DFT results

## α-PbO2-type GeO2, Ta_Ge, with 12.5% tantalum
HSE06 results
calculated largest eigenvalue gap in the neighborhood of the Fermi level: 3.786 eV
calculated HOMO-LUMO gap: 0.000 eV
measured: undoped GeO2 (amorphous): optical gap = 5.6 eV (absorption edge, fused glass)

## MgYCu (Pbcm), Al substituting for Mg, 1 in 8
r2SCAN+SOC results
average DOS within approximately ±0.4 eV of the Fermi level: 0.631 states/eV per atom

## ZrCrGe (P31m, No. 157), v_Zr (q = 0), 27-atom supercell, referenced to the pure elements
PBEsol results
formation enthalpy: 4.33 eV

## NiAs-type AlP (P6_3/mmc, No. 194), Se_Al, 1 out of 18
r²SCAN results
average DOS within approximately ±0.4 eV of the Fermi level: 0.087 states/eV per atom